| crystal | symmetry | case | functional | remark | result | expt. |
|---|---|---|---|---|---|---|
| BeCdZn2S4 | R3m | +3% biaxial strain in the (0001) plane | hybrid DFT (HSE06) | - | calculated smallest direct gap 2.946 eV | - |
| ordered Hg$_{0.4}$Mg$_{0.6}$S$_{0.4}$Te$_{0.6}$ | Imm2, No. 44 | - | HISS | - | calculated smallest direct gap 1.444 eV; hole mass (harmonic mean over directions) 0.372 m_e | - |
| Sc$_{2}$CF$_{2}$ MXene | - | using the In$_{2}$CF$_{2}$ cell parameters | hybrid DFT (HSE06) | - | calculated smallest direct gap 2.683 eV | - |
| ordered Ga$_{0.5}$Al$_{0.5}$As$_{0.5}$Sb$_{0.5}$ | P3m1, No. 156 | - | DFT-PBEsol | - | calculated smallest direct gap 0.250 eV | - |
| ordered ZnS$_{0.5}$Se$_{0.5}$ | P$\bar{4}$m2, No. 115 | - | hybrid DFT (HSE06) | - | calculated smallest direct gap 2.779 eV | - |
| zinc-blende InP | F$\bar{4}$3m, No. 216 | -1.5% isotropic strain within the (110) plane | CAM-B3LYP | - | calculated smallest direct gap 3.817 eV | unstrained InP (zinc blende, F-43m): band gap 1.34 eV (300 K) |
| PbTi2O5 | Pmmn | at 4.5 GPa | GW (G₀W₀@PBE) | - | calculated smallest direct gap 3.889 eV | - |
| ordered CdPbSe$_{0.5}$Te$_{1.5}$ | R3m, No. 160 | using the Cd$_{2}$Hg$_{2}$SeTe$_{3}$ cell parameters | hybrid DFT (HSE06) | - | calculated smallest direct gap 1.478 eV | - |
| CdZrO3 | Pnma | on the lattice of CaZrO3 | DFT-PBEsol | - | calculated smallest direct gap 2.473 eV | - |
| In$_{2}$AlN$_{3}$ | P$\bar{3}$m1, No. 164 | +2.4% isotropic strain within the (0001) plane | HSEsol | - | calculated smallest direct gap 2.030 eV | - |
| GePtO$_{4}$ | I4$_{1}$md, No. 109 | - | hybrid DFT (HSE06) | - | calculated smallest direct gap 2.889 eV | - |
| CdI2-type SnSe$_{2}$ | - | -1.5% isotropic strain within the (0001) plane | LDA+SOC | - | calculated smallest direct gap 1.001 eV | unstrained SnSe2 (CdI2 type, P-3m1): smallest direct gap 1.62 eV (single crystal, 300 K, forbidden direct transitions, optical absorption edge) |
| ordered In$_{0.5}$Al$_{0.5}$Sb | P$\bar{4}$m2, No. 115 | - | r2SCAN+D3(BJ) | - | calculated smallest direct gap 0.939 eV | - |
| Pb7ZnTe8 | Pmmm | - | hybrid DFT (HSE06) | - | calculated smallest direct gap 1.041 eV | - |
| W$_{3}$SnS$_{7}$Se | P3m1, No. 156 | - | HSE06+D3(BJ) | doubtful | calculated smallest direct gap 1.744 eV | - |
| K2SrI4 | C2/m | - | hybrid DFT (HSE06) | - | calculated smallest direct gap 4.721 eV | - |